DFT results

HfNi2Si2 (I4/mmm), point defect Cu_{Ni}, with 10% copper
functional: r²SCAN
density of states within about 0.4 eV of the Fermi level: 0.473 states/eV per atom